Calculated properties

Measurements on CdO (Fm-3m) find an optical gap of 2.3 eV. According to HSE06, rock-salt CdO has a theoretical bandgap of 0.89 eV.